Computed values

Q: What does GGA-PBEsol give for TiWMoIr (space group F-43m) (remark: without LO-TO splitting)?
A: The highest zone-center phonon is 248 cm⁻¹.

Task: estimate the r²SCAN result for CsZn2 (space group Imma, #74) (fixed CsHg2 cell) (remark: without LO-TO splitting).
Answer: highest zone-center phonon 128 cm⁻¹

Q: What does HSE give for MnFeInGa (space group Pmmm, #47) (remark: without LO-TO splitting)?
A: The highest zone-center phonon is 206 cm⁻¹.

Q: What does PET-OMAD-S (machine-learned potential) give for Ir4NiSi2 (space group R-3m) (+3% biaxial strain in the (0001) plane) (remark: without LO-TO splitting)?
A: The highest zone-center phonon is 380 cm⁻¹.

Q: What does SevenNet-0 (machine-learned potential) give for AuCuAl2Se4 (space group I-4, #82) (strained +3.38% in shear between [100] and [001]) (remark: without LO-TO splitting)?
A: The highest zone-center phonon is 334 cm⁻¹.

Task: estimate the r²SCAN result for CsRbGe2F6 (space group Pm) (on the lattice of CsKGe2F6) (remark: without LO-TO splitting).
Answer: highest zone-center phonon 569 cm⁻¹

Task: estimate the r²SCAN result for CaPb2TeO6 (space group C2/m, #12) (remark: without LO-TO splitting).
Answer: highest zone-center phonon 725 cm⁻¹

Task: estimate the GGA-PBEsol result for chalcopyrite CuBS2 (uniaxial strain ε = +4.5% along [001]) (remark: without LO-TO splitting).
Answer: highest zone-center phonon 634 cm⁻¹

Q: What does r²SCAN give for RhSn2 (space group Fm-3m, #225) (biaxially strained by +1% in the (001) plane) (remark: without LO-TO splitting)?
A: The highest zone-center phonon is 157 cm⁻¹.

Q: What does GGA-PBEsol give for KYIn2Br6 (space group R3, #146) (remark: without LO-TO splitting)?
A: The highest zone-center phonon is 182 cm⁻¹.

Task: estimate the MACE-MPA-0 (machine-learned potential) result for Mg2HfZr7Zn2 (space group I4mm, #107) (uniaxial strain ε = +2% along [001]) (remark: without LO-TO splitting).
Answer: highest zone-center phonon 228 cm⁻¹

Q: What does r²SCAN give for Cu2Sb-type manganese aluminum germanide (space group P4/nmm, #129) (pressure: 10 GPa) (remark: without LO-TO splitting)?
A: The highest zone-center phonon is 388 cm⁻¹.

Task: estimate the r²SCAN+D3(BJ)-ATM result for RbSc2Cl7 (space group Cmmm, #65) (remark: without LO-TO splitting).
Answer: highest zone-center phonon 307 cm⁻¹

Task: estimate the LDA result for Ti3InN (space group Pm-3m, #221) (uniaxial strain ε = +4.5% along [001]) (remark: without LO-TO splitting).
Answer: highest zone-center phonon 657 cm⁻¹

Q: What does PET-OMat-S (machine-learned potential) give for Au2In2BiSb (space group P-4m2) (remark: without LO-TO splitting)?
A: The highest zone-center phonon is 121 cm⁻¹.

Task: estimate the LDA result for Rb3CuI2 (space group Immm, #71) (remark: without LO-TO splitting).
Answer: highest zone-center phonon 98 cm⁻¹

Q: What does rVV10 give for NbOCl2Br (space group C2/m, #12) (pressure: 2 GPa) (remark: without LO-TO splitting)?
A: The highest zone-center phonon is 392 cm⁻¹.

Q: What does PET-OMAD-S (machine-learned potential) give for Zr2Si2TeSe (space group P4mm, #99) (biaxially strained by -1% in the (110) plane) (remark: without LO-TO splitting)?
A: The highest zone-center phonon is 324 cm⁻¹.

Q: What does PET-MAD-S 1.6 (machine-learned potential) give for HfZr2TiN4 (space group P-6m2) (remark: without LO-TO splitting)?
A: The highest zone-center phonon is 659 cm⁻¹.

Task: estimate the optPBE-vdW result for TiZnAl (space group P-6m2, #187) (remark: without LO-TO splitting).
Answer: highest zone-center phonon 343 cm⁻¹

Q: What does r²SCAN give for K3Au3P2 (space group R-3m) (remark: without LO-TO splitting)?
A: The highest zone-center phonon is 341 cm⁻¹.

Q: What does r²SCAN give for cubic SrF2 (space group Fm-3m) (+1.5% shear strain between [001] and [110]) (remark: without LO-TO splitting)?
A: The highest zone-center phonon is 290 cm⁻¹.
Measurements on unstrained SrF2 (fluorite, Fm-3m) find a highest zone-centre phonon of 383 cm⁻¹ (300 K).

Task: estimate the r²SCAN result for Y2PdAg (space group Fm-3m, #225) (remark: without LO-TO splitting).
Answer: highest zone-center phonon 163 cm⁻¹

Q: What does r²SCAN+D4 give for potassium hexafluoroiodate(V) (space group R-3, #148) (remark: without LO-TO splitting)?
A: The highest zone-center phonon is 570 cm⁻¹.

Q: What does PET-OMat-S (machine-learned potential) give for RuCo2NiSi8 (space group P4/mmm, #123) (remark: without LO-TO splitting)?
A: The highest zone-center phonon is 398 cm⁻¹.

Task: estimate the GGA-PBEsol result for AgCu2SbTe4 (space group I-42m, #121) (biaxially strained by -1.5% in the (110) plane) (remark: without LO-TO splitting).
Answer: highest zone-center phonon 193 cm⁻¹

Q: What does EAM (force field) give for TaTi2Mo5 (space group I4/mmm, #139) (remark: without LO-TO splitting)?
A: The highest zone-center phonon is 306 cm⁻¹.

Q: What does GGA-PBEsol give for Hf3ZrGe4Sb4 (space group I4mm, #107) (pressure: 3 GPa) (remark: without LO-TO splitting)?
A: The highest zone-center phonon is 236 cm⁻¹.

Q: What does r²SCAN give for BaRh3B2 (space group P6/mmm, #191) ((0001) plane strained biaxially by +2%, remaining dimensions unchanged) (remark: without LO-TO splitting)?
A: The highest zone-center phonon is 521 cm⁻¹.

Task: estimate the GGA-PBEsol result for PdNiGa2 (space group P4/mmm) (remark: without LO-TO splitting).
Answer: highest zone-center phonon 214 cm⁻¹

Q: What does rVV10 give for TaZr2Se6 (space group P-3m1, #164) (remark: without LO-TO splitting)?
A: The highest zone-center phonon is 260 cm⁻¹.

Q: What does PET-OMat-S (machine-learned potential) give for B2 TiCo (space group Pm-3m, #221) (strained +4.5% in shear between [001] and [110]) (remark: without LO-TO splitting)?
A: The highest zone-center phonon is 233 cm⁻¹.